Computed values

Formula & Symmetry & System & lab value & Method & Calculated energy band gap [eV] \\
\hline
Sc2PC & R-3m, No. 166 & - & - & hybrid DFT (HSE06) & 0.00 \\
BaCuZn2 & R3m, No. 160 & - & - & WC & 0.00 \\
A15 Ti3Pt & - & at 4.5 GPa & Ti3Pt (A15, Pm-3n) at ambient pressure: band gap = 0 eV (a metal, no gap) & hybrid DFT (HSE06) & 0.00 \\
BaAuGa2Si & I4mm, No. 107 & - & - & hybrid DFT (HSE06) & 0.00 \\